SCAN+rVV10 gives Cu5Sn [R32, rhombohedral] (sheared by +2.25% between the [1-100] and [0001] axes) a density of states within about 0.2 eV of the Fermi level of 0.276 states/eV per atom.
DFT (r2SCAN) gives FePdNi [P-6m2, hexagonal] a density of states within about 0.2 eV of the Fermi level of 0.762 states/eV per atom, a mean Fermi velocity of 3.743 10⁵ m/s, a spin polarisation near the Fermi level of -67.76 %, a shear modulus (Hill average) of 74.24 GPa, a Young's modulus (Hill average) of 196.8 GPa and a largest spin moment on one atom of 3.174 μB.
SG4 predicts that Ni2Ge [P-62m, hexagonal] (biaxially strained by +1% in the (0001) plane) has a density of states within about 0.2 eV of the Fermi level of 0.410 states/eV per atom.
DFT-PBEsol predicts that CuAlOTe [P4/nmm, tetragonal] has a density of states within about 0.2 eV of the Fermi level of 0.410 states/eV per atom.
PBEsol+SOC predicts that Mn2CuGa [P4/mmm] has a density of states within about 0.2 eV of the Fermi level of 0.848 states/eV per atom, a largest spin moment on one atom of 2.718 μB and a largest orbital moment on one atom, in size of 0.012 μB.
hybrid DFT (HSE06) predicts that MgHfNi4 [F-43m, cubic] ((001) plane strained biaxially by -3.6%, remaining dimensions unchanged) has a density of states within about 0.2 eV of the Fermi level of 0.371 states/eV per atom.
DFT (r2SCAN) predicts that ZrMoGe4 [F222, orthorhombic] has a density of states within about 0.2 eV of the Fermi level of 0.315 states/eV per atom.
DFT (r2SCAN) predicts that Pd3Ni5 [Cmmm, orthorhombic] has a density of states within about 0.2 eV of the Fermi level of 1.273 states/eV per atom, a spin polarisation near the Fermi level of -78.93 % and a largest spin moment on one atom of 0.903 μB.
DFT-PBEsol gives Nb3TaMo4 [P4/mmm, tetragonal] a density of states within about 0.2 eV of the Fermi level of 0.632 states/eV per atom, a shear modulus (Hill average) of 87.25 GPa, a Young's modulus (Hill average) of 233.0 GPa, an elastic constant C11 of 411.1 GPa, an elastic constant C12 of 148.8 GPa and an elastic constant C13 of 149.4 GPa.
HSE03 predicts that RhAgCu2 [Pmm2] has a density of states within about 0.2 eV of the Fermi level of 0.477 states/eV per atom.
DFT (r2SCAN) predicts that Pt2Ni3Pb4 [P3m1, trigonal] (biaxially strained by -2.25% in the (0001) plane) has a density of states within about 0.2 eV of the Fermi level of 0.502 states/eV per atom, an energy relative to the unstrained cell of 13.00 meV/atom and a mean in-plane stress, positive in tension of -4.961 GPa.
SG4 gives RuNi3Ge2Si2 [Amm2, orthorhombic] (+2% [010] uniaxial strain, lateral dimensions fixed) a density of states within about 0.2 eV of the Fermi level of 0.207 states/eV per atom.
DFT (r2SCAN) predicts that Mo4AlRuN2 [P-6m2] has a density of states within about 0.2 eV of the Fermi level of 0.620 states/eV per atom.
DFT (r2SCAN) gives Sc2Cu2Ga [P4/mbm] (+2.4% uniaxial strain along [110]) (remark: doubtful) a density of states within about 0.2 eV of the Fermi level of 0.672 states/eV per atom and an energy relative to the unstrained cell of 3.325 meV/atom.
DFT (LDA) predicts that Sc3CoMn2 [P4/mmm, tetragonal] has a density of states within about 0.2 eV of the Fermi level of 1.208 states/eV per atom, a spin polarisation near the Fermi level of -58.45 %, a largest spin moment on one atom of 2.061 μB, a magnetocrystalline anisotropy (positive for an easy axis) of 0.040 meV/atom, a magnetocrystalline anisotropy per volume (positive for an easy axis) of 0.415 MJ/m³ and an orbital moment of the most magnetic element of 0.039 μB.
hybrid DFT (HSE06) gives TaMnNi6 [P4/mmm, tetragonal] a density of states within about 0.2 eV of the Fermi level of 0.266 states/eV per atom, a spin polarisation near the Fermi level of -52.05 % and a largest spin moment on one atom of 4.112 μB.
DFT (LDA) predicts that Ti2Sn [P63/mmc, hexagonal] (biaxially strained by -2.4% in the (10-10) plane) has a density of states within about 0.2 eV of the Fermi level of 0.568 states/eV per atom, an energy relative to the unstrained cell of 15.99 meV/atom and a mean in-plane stress, positive in tension of -6.387 GPa.
DFT (r2SCAN) gives Ta2Sn [P63/mmc, hexagonal] a density of states within about 0.2 eV of the Fermi level of 0.749 states/eV per atom.
DFT-PBEsol gives Ti3MoSi4 [Pmmm, orthorhombic] ((001) plane strained biaxially by +3%, remaining dimensions unchanged) a density of states within about 0.2 eV of the Fermi level of 0.657 states/eV per atom, an energy relative to the unstrained cell of 22.79 meV/atom and a mean in-plane stress, positive in tension of 8.327 GPa.
HISS predicts that Hf2Zr2NbN5 [R-3m] (remark: doubtful) has a density of states within about 0.2 eV of the Fermi level of 0.258 states/eV per atom.
vdW-DF2 gives Ni2Te [Cmcm] (on the lattice of Ni2Se) a density of states within about 0.2 eV of the Fermi level of 1.166 states/eV per atom.
vdW-DF-cx gives BaLa2Ir [R-3m] (-1% biaxial strain in the (0001) plane) a density of states within about 0.2 eV of the Fermi level of 0.938 states/eV per atom, a mean Fermi velocity of 3.013 10⁵ m/s, an energy relative to the unstrained cell of 1.487 meV/atom and a mean in-plane stress, positive in tension of -0.649 GPa.
DFT (r2SCAN) predicts that Ti2RuSi2 [P4/mbm, tetragonal] (-2.4% [100] uniaxial strain, lateral dimensions fixed) has a density of states within about 0.2 eV of the Fermi level of 0.515 states/eV per atom, an energy relative to the unstrained cell of 9.621 meV/atom and a uniaxial stress, positive in tension of -8.557 GPa.
DFT-PBEsol predicts that CrPdP [P-62m] (spins parallel) has a density of states within about 0.2 eV of the Fermi level of 0.398 states/eV per atom, a spin polarisation near the Fermi level of 55.44 % and a largest spin moment on one atom of 2.801 μB.
DFT (r2SCAN) predicts that TaNbRh6 [P4/mmm, tetragonal] (biaxially strained by -3% in the (001) plane) has a density of states within about 0.2 eV of the Fermi level of 0.501 states/eV per atom, an energy relative to the unstrained cell of 42.50 meV/atom and a mean in-plane stress, positive in tension of -16.27 GPa.
rSCAN predicts that trigonal BaSi2 (uniaxial [11-20] strain of -1.6%) has a density of states within about 0.2 eV of the Fermi level of 0.283 states/eV per atom and a mean Fermi velocity of 5.835 10⁵ m/s.
TM gives Ta2TiMoSi4 [Pmm2] (-0.5% uniaxial strain along [010]) a density of states within about 0.2 eV of the Fermi level of 0.425 states/eV per atom.
PBEsol+SOC predicts that Co2Al3 [I4/mmm] (at 3 GPa) has a density of states within about 0.2 eV of the Fermi level of 0.469 states/eV per atom, a largest spin moment on one atom of 0.537 μB and a largest orbital moment on one atom, in size of 0.024 μB.
rSCAN gives LaZrPd6 [P4/mmm, tetragonal] (uniaxial [100] strain of +1.5%) a density of states within about 0.2 eV of the Fermi level of 0.184 states/eV per atom.
DFT-PBEsol predicts that L12 TiPt3 (uniaxial [001] strain of +0.5%) (remark: doubtful) has a density of states within about 0.2 eV of the Fermi level of 0.454 states/eV per atom.
DFT (r2SCAN) predicts that LuPt3Ge [P4mm] has a density of states within about 0.2 eV of the Fermi level of 0.346 states/eV per atom, a shear modulus (Hill average) of 48.92 GPa, a Young's modulus (Hill average) of 130.8 GPa, an elastic constant C11 of 204.2 GPa, an elastic constant C12 of 106.6 GPa and an elastic constant C13 of 92.23 GPa.
DFT-PBEsol gives Hf3VMoC5 [Cm] (on the lattice of Ti3VMoC5) a density of states within about 0.2 eV of the Fermi level of 0.276 states/eV per atom.